{"formula": "cleavage of CH₃NCH₂* into CH₃NCH* + H* on a D0₂₃ ZrAl₃(110) slab terminated by Al", "xc": "RPBE//rev-vdW-DF2", "reaction barrier measured from the adsorbed reactant [eV]": 0.76, "transition-state energy relative to the gas-phase reactant [eV]": 0.10}
{"formula": "isolated Cs atom on suspended graphene with a 555-777 reconstructed double vacancy", "xc": "r²SCAN+rVV10", "remark": "this method missed its lab check", "E_bind at the most favourable binding site, free-atom reference, positive when bound [eV]": 2.91, "ETS − E_free atom for penetration through the sheet [eV]": 11.48, "lowest-energy-site energy with respect to bulk cesium [eV]": -2.13, "transition-state energy of through-layer migration, bulk cesium as reference [eV]": 12.26, "energy of the lowest-energy site referenced to the adatom on the pristine sheet [eV]": -1.16, "energy relative to an adatom on the pristine sheet at the transition state for passing through [eV]": 13.23}